First-principles data

Task: estimate the transition-state theory on r²SCAN+rVV10 result for the reaction [CHO2]* + Ru(EtCp)2 → EtCp* + [CHO2]Ru(EtCp) (Ru(EtCp)2 = bis(ethylcyclopentadienyl)ruthenium) at a full inhibitor layer of HCOOH (bound by HCOOH + OH* → CHO2* + H2O; 1.4 per nm²) on model SiOCH: methylated a-SiO₂, 2.8 Si-CH₃ nm⁻², 1.4 OH nm⁻² (1.45 nm² cell, gas at 10 Pa) (remark: not checked against measurements; one patch of a glass that a learned potential made; the slab may have a lower form; with estimated vibrations).
Answer: Arrhenius activation energy of desorption of the gaseous product (250 °C) 1.05 eV, log10 of the prefactor of desorption of the gaseous product in s⁻¹ (250 °C) 16.9 and log10 of the rate constant of desorption of the gaseous product in s⁻¹ (250 °C) 6.7

Q: What does transition-state theory on HSE06-D3(BJ)//r²SCAN+rVV10 give for the reaction N-H* + SiH2I2 → N-SiH2I* + HI on amorphous Si₃N₄ with surface densities of 4.3 NH₂ and 4.3 NH per nm² (1.16 nm² cell, gas at 10 Pa) (remark: not checked against measurements; its edge-sharing tetrahedra may be unusually reactive; one patch of a glass that a learned potential made; the adsorbed by-product has given its proton to another atom; the slab has a lower form)?
A: The Arrhenius activation energy of desorption of the gaseous product (250 °C) is 1.24 eV and the log10 of the rate constant of desorption of the gaseous product in s⁻¹ (250 °C) is 4.2.

Q: What does transition-state theory on HSE06-D3(BJ)//r²SCAN+rVV10 give for the reaction C4H11O3Si* + H* → C4H10 + H2O3Si* at a full inhibitor layer of butyltrihydroxysilane (bound by Si(nBu)(OH)3 + OH* → SiC4H11O3* + H2O; 3.6 per nm²) on amorphous Al2O3 with 7.2 OH per nm² (1.11 nm² cell) (remark: r2SCAN+rVV10 missed its lab check on layers' densities and losses; one patch of a glass that a learned potential made; the slab has a lower form)?
A: The Arrhenius activation energy of desorption of the gaseous product (250 °C) is 0.29 eV and the log10 of the rate constant of desorption of the gaseous product in s⁻¹ (250 °C) is 12.6.

Task: estimate the transition-state theory on HSE06-D3(BJ)//r²SCAN+rVV10 result for the reaction O-H* + MoCl5 → O-MoCl4* + HCl at a full inhibitor layer of (dimethylamino)trimethylsilane (bound by SiMe3(NMe2) + H* → SiC3H9* + C2H7N; 2.7 per nm²), less one molecule per cell, on amorphous WO₃ with 4.1 × 10¹⁴ OH/cm² (model of W native oxide) (1.46 nm² cell, gas at 10 Pa) (remark: not checked against measurements; a product has no bond to the surface, and might desorb; a surface atom is drawn up, over an unknown barrier; its electronic state is in doubt; may be too low, as electrons probably enter the slab's coarsely sampled conduction band; one patch of a glass that a learned potential made; with estimated vibrations).
Answer: Arrhenius activation energy of desorption of the gaseous product (400 °C) 0.23 eV and log10 of the rate constant of desorption of the gaseous product in s⁻¹ (400 °C) 13.0

Q: What does transition-state theory on rev-vdW-DF2//r²SCAN+rVV10 give for the reaction [C2H3O2]* + Ru(tmm)(CO)3 → [C2H3O2]Ru(tmm)(CO)2* + CO (Ru(tmm)(CO)3 = tricarbonyl(trimethylenemethane)ruthenium) at a full inhibitor layer of acetic acid (bound by AcOH + OH* → C2H3O2* + H2O; 6.7 per nm²), less one molecule per cell, on amorphous HfO2 with 6.7 OH per nm² (1.19 nm² cell, gas at 10 Pa) (remark: not checked against measurements; one patch of a glass that a learned potential made; with estimated vibrations)?
A: The Arrhenius activation energy of desorption of the gaseous product (250 °C) is 0.14 eV and the log10 of the rate constant of desorption of the gaseous product in s⁻¹ (250 °C) is 12.6.

Task: estimate the transition-state theory on r²SCAN+rVV10 result for the reaction O-H* + Ru(EtCp)(NC4H4) → O-Ru(EtCp)* + pyrrole (Ru(EtCp)(NC4H4) = (ethylcyclopentadienyl)(pyrrolyl)ruthenium) on a-TiO₂ with a surface OH coverage of 4.1 per nm² (1.46 nm² cell, gas at 10 Pa) (remark: not checked against measurements; one patch of a glass that a learned potential made; with estimated vibrations).
Answer: Arrhenius activation energy of desorption of the gaseous product (250 °C) 0.89 eV, log10 of the prefactor of desorption of the gaseous product in s⁻¹ (250 °C) 16.2 and log10 of the rate constant of desorption of the gaseous product in s⁻¹ (250 °C) 7.6

Q: What does transition-state theory on rev-vdW-DF2//r²SCAN+rVV10 give for the reaction O-H* + Ru(EtCp)2 → O-Ru(EtCp)* + EtCpH (Ru(EtCp)2 = bis(ethylcyclopentadienyl)ruthenium) at a full inhibitor layer of aniline (bound by aniline + OH* → C6H6N* + H2O; 3.9 per nm²), less one molecule per cell, on a-Ta₂O₅ with a surface OH coverage of 4.7 per nm² (1.27 nm² cell, gas at 10 Pa) (remark: not checked against measurements; one patch of a glass that a learned potential made; the slab has a lower form; with estimated vibrations)?
A: The Arrhenius activation energy of desorption of the gaseous product (250 °C) is 1.59 eV and the log10 of the rate constant of desorption of the gaseous product in s⁻¹ (250 °C) is 4.4.

Q: What does transition-state theory on HSE06-D3(BJ)//r²SCAN+rVV10 give for the reaction N-H* + HfCp2Me2 → N-Hf(C5H5)2Me* + CH4 (HfCp2Me2 = bis(cyclopentadienyl)dimethylhafnium) on AlN(0001), with NH2 on three in four of the top Al atoms and NH3 on the rest (1.00 nm² cell, gas at 10 Pa) (remark: not checked against measurements; the polar slab has an unscreened field; with estimated vibrations)?
A: The Arrhenius activation energy of desorption of the gaseous product (250 °C) is 0.21 eV and the log10 of the rate constant of desorption of the gaseous product in s⁻¹ (250 °C) is 12.1.